Calculated properties

At the rev-vdW-DF2 level, the band of the rock of CH3 bonded to Si (mixed with the antisymmetric Si-C stretch of CH3 bonded to Si; the 2nd highest in wavenumber of 3 such; 2 modes per cell) at the reacting site before the step O-SiMe3* + Al2Me6 → O-Al2Me5* + SiMe4 (earlier: SiMe3(NMe2) binds at O-H and loses NMe2 as HNMe2) on (101)-oriented alpha-cristobalite SiO2 with 4.9 Q3 Si-OH surface sites per nm² (A_cell = 1.6 nm²) (remark: not checked against measurements) shows an infrared intensity (per cell, field normal to the surface) of 0.2 km/mol.